PtAuZn2 [Cmmm, no. 65]; PBE; enthalpy of formation: -0.37 eV atom⁻¹